Computed values

formula  space group  case  functional  result
In₄Al₂P₃Sb₂As  R3  -1.5% (101̄0) biaxial strain  r²SCAN  energy relative to the unstrained cell 4.680 meV/atom; mean in-plane stress, positive in tension -1.837 GPa
Cs2PoI6  Fm-3m  +1.5% biaxial strain in the (110) plane  optB88-vdW  energy relative to the unstrained cell 1.668 meV/atom; mean in-plane stress, positive in tension 0.364 GPa
Sc6MgZnO2  Fm-3m  +1.6% biaxial strain in the (110) plane  PET-OMat-S (machine-learned potential)  energy relative to the unstrained cell 5.400 meV/atom; mean in-plane stress, positive in tension 3.021 GPa
FeCoNi6  Cmcm  +1% biaxial strain in the (010) plane, other dimensions held  MACE-MPA-0 (machine-learned potential)  energy relative to the unstrained cell 3.123 meV/atom; mean in-plane stress, positive in tension 4.387 GPa
Pb₃Sn₃Se₄Te₂  C2/m  applied [010]–[001] shear of +2.25%  PBEsol  energy relative to the unstrained cell 0.761 meV/atom; shear stress 0.371 GPa
InSiTe3  P-31m  -0.5% biaxial strain in the (0001) plane  rev-vdW-DF2  energy relative to the unstrained cell 0.460 meV/atom; mean in-plane stress, positive in tension -0.445 GPa
InSb  Cmcm  +2% biaxial strain in (100), no Poisson relaxation  PET-OMat-S (machine-learned potential)  energy relative to the unstrained cell 6.039 meV/atom; mean in-plane stress, positive in tension 1.510 GPa
kesterite-type Cu₂ZnGeTe₄  -  +1.5% strain along [001], no Poisson relaxation  r²SCAN  energy relative to the unstrained cell 1.356 meV/atom; uniaxial stress, positive in tension 1.115 GPa
Zr₃GeO₈  I4̄2m  +1.6% axial strain in the [001] direction  rigid-ion Morse (force field)  energy relative to the unstrained cell 3.466 meV/atom; uniaxial stress, positive in tension 6.117 GPa
Hg₂Mg₅S₄Se₃  R3m  +1.5% (112̄0) biaxial strain  r²SCAN  energy relative to the unstrained cell 2.785 meV/atom; mean in-plane stress, positive in tension 1.228 GPa
V₂Pt₃  Immm  -1.5% (100) biaxial strain  MEAM (force field)  energy relative to the unstrained cell 12.83 meV/atom; mean in-plane stress, positive in tension -9.808 GPa
Ni7Sn  P-6m2  -2.4% biaxial strain in the (0001) plane  SevenNet-0 (machine-learned potential)  energy relative to the unstrained cell 15.65 meV/atom; mean in-plane stress, positive in tension -9.470 GPa
monoclinic BaBiO₃  C2/m  +3% axial strain in the [001] direction  LDA  energy relative to the unstrained cell 6.867 meV/atom; uniaxial stress, positive in tension 4.835 GPa
Rb₂ZnSnTe₄  I4̄2m  -1.5% strain along [001], no Poisson relaxation  SevenNet-l3i5 (machine-learned potential)  energy relative to the unstrained cell 1.056 meV/atom; uniaxial stress, positive in tension -0.609 GPa
Ti3Re8Al  P3m1  +3% biaxial strain in the (0001) plane, other dimensions held  PET-OMat-S (machine-learned potential)  energy relative to the unstrained cell 46.66 meV/atom; mean in-plane stress, positive in tension 14.19 GPa
FePt₂Ni  P4/mmm  -1.5% (001) biaxial strain  PET-OMat-S (machine-learned potential)  energy relative to the unstrained cell 1.100 meV/atom; mean in-plane stress, positive in tension -0.469 GPa